## enargite-type copper(I) tetrathiophosphate, vanadium atom occupying a copper lattice site, 2a site at (0, 0.15, 0)
DD-RSH-CAM results
trap level Et − Ev (1−/1+): 2.02 eV
trap depth Ec − Et (1−/1+): 0.56 eV

## Ir2AuSi4 (iridium gold silicide) in R-3m
r2SCAN results
electric field gradient (EFG) Vzz at iridium nuclei: -5.20 ×10²¹ V/m²
Ir quadrupolar asymmetry parameter ηQ: 0.00
magnitude of the Ir quadrupole coupling constant: 103 MHz
highest zero-field quadrupole resonance frequency of the Ir nuclei: 51.3 MHz
electric field gradient (EFG) Vzz at gold nuclei: -31.9 ×10²¹ V/m²
Au quadrupolar asymmetry parameter ηQ: 0.00

## monoclinic sodium metathioantimonite in C2/c, sulfur-site vacancy
DD-RSH-CAM results
trap level Et − Ev (0/2+): 0.48 eV
trap depth Ec − Et (0/2+): 1.34 eV

## Cs2Cu3PuCl12 (cesium copper plutonium chloride) in C2/m
r²SCAN+U+rVV10 results
depth of the opposite-spin VBM below the overall VBM: 0.09 eV
opposite-spin conduction band edge above the CBM: 0.51 eV

## HgPu2Br6 (mercury plutonium bromide) in C2/m
r²SCAN+rVV10 shifted to the HSE06 gap results
E_onset (direct absorption, α = 10/μm): 4.31 eV

## BaCuIrO6 in C2
r2SCAN results
electric field gradient (EFG) Vzz at iridium nuclei: 28.3 ×10²¹ V/m²
Ir quadrupolar asymmetry parameter ηQ: 0.37
magnitude of the Ir quadrupole coupling constant: 558 MHz
highest zero-field quadrupole resonance frequency of the Ir nuclei: 285 MHz

## Fe-Ni-Pd compound Fe4NiPd3 in C2/m
r²SCAN with spin–orbit coupling results
magnetocrystalline anisotropy energy per unit volume: 0.26 MJ/m³
magnetic anisotropy ΔE: 0.034 meV per magnetic atom
μ₀H_K: 0.42 T
magnetic hardness parameter κ: 0.37
upper limit of the energy product: 374 kJ/m³

## BeSeO3·H2O in P212121, copper atom occupying a beryllium lattice site
r²SCAN with HSE06 band edges results
trap level Et − Ev (3−/2−): 6.45 eV
trap depth Ec − Et (3−/2−): 0.13 eV

## C3H10CaCl2N2O4 in P-1, valence-band holes
r²SCAN with spin–orbit coupling results
remark: The holes are so heavy that they may hop rather than move in bands, which the calculation assumes
maximum power factor divided by relaxation time at 300 K: 5.3 ×10¹⁰ W/(m K² s)
maximum power factor divided by relaxation time at 600 K: 5.4 ×10¹⁰ W/(m K² s)
maximum power factor divided by relaxation time at 900 K: 5.1 ×10¹⁰ W/(m K² s)

## CoFeCr4S8 in F-43m
r2SCAN results
depth of the opposite-spin VBM below the overall VBM: 0.43 eV
opposite-spin conduction band edge above the CBM: 0.36 eV

## Hf5MnCo4 in P4/mmm
r²SCAN with spin–orbit coupling results
magnetocrystalline anisotropy energy per unit volume: 1.43 MJ/m³
magnetic anisotropy ΔE: 0.35 meV per magnetic atom
μ₀H_K: 15 T
magnetic hardness parameter κ: 5.51
upper limit of the energy product: 12 kJ/m³

## TmMoO4F in C2/m, Nb on Mo's site, in the growth that favours it most
r²SCAN with HSE06 band edges results
remark: further charges may be stable
formation energy (charge 0, Fermi level at VBM): 2.92 eV
formation energy (charge -1, Fermi level at VBM): 4.50 eV

## Be2(BO3)F in R-3c, 300 K
r2SCAN results
κL along a: 14 W/m-K
b-axis lattice thermal conductivity: 14 W/m-K
κ_lat (c axis): 12 W/m-K

## monolayer PbI2/PtTe2
r²SCAN+rVV10 with HSE06 band edges results
remark: this method failed a lab check: a barrier's change between two contacts, against spectra
n-type SBH: 0.027 eV

## Sc-Zr-Fe compound Sc2ZrFe in Imm2
r2SCAN results
mean spins by Hirshfeld partitioning (Fe): 1.40 μB

## In2MoO4(TeO3)2 in P21/c, niobium atom occupying a molybdenum lattice site, in the growth limit that most favours this defect
r²SCAN+rVV10 with HSE06 band edges results
formation energy (charge 0, Fermi level at VBM): 2.15 eV
formation energy (charge -1, Fermi level at VBM): 3.33 eV

## Rb2IrBr5Cl in I4mm
r²SCAN+rVV10 results
D(EF) with spin-orbit interaction: 0.07 per eV per atom

## La2Nb2Ge2N in I4/mmm
r2SCAN results
electric field gradient (EFG) Vzz at germanium nuclei: -1.40 ×10²¹ V/m²
Ge quadrupolar asymmetry parameter ηQ: 0.00
magnitude of the Ge quadrupole coupling constant: 6.64 MHz
highest zero-field quadrupole resonance frequency of the Ge nuclei: 1.11 MHz

## monoclinic double perovskite La2CoFeO6
r²SCAN+U results
effective density of states in the valence band at 300 K: 4.3e+19 per cm³
valence-band separation Ev1 − Ev2 within the VBM spin channel: 0.00 eV
ΔE to VB top of opposite spin: 0.24 eV

## As8Sb8Te84 glass
r2SCAN results
low-frequency dielectric constant: 31.945

## LaNiIrSnP in P4/nmm, 193Ir Mössbauer spectrum
r2SCAN results
iridium quadrupole splitting Δ: 0.09 mm/s
electric field gradient (EFG) Vzz at iridium nuclei: 0.60 ×10²¹ V/m²
Ir quadrupolar asymmetry parameter ηQ: 0.00

## La4SbAs2 in Cmcm
r²SCAN+rVV10 results
calculated Eg^SOC: 0.00 eV

## Hf-Ti-Bi compound HfTi2Bi in P4/mmm
r²SCAN with spin–orbit coupling results
magnetocrystalline anisotropy energy per unit volume: -1.17 MJ/m³
magnetic anisotropy ΔE: -0.29 meV per magnetic atom

## V-Ru compound V7Ru in Im-3m
r2SCAN results
elastic tensor component C44: 24.2 GPa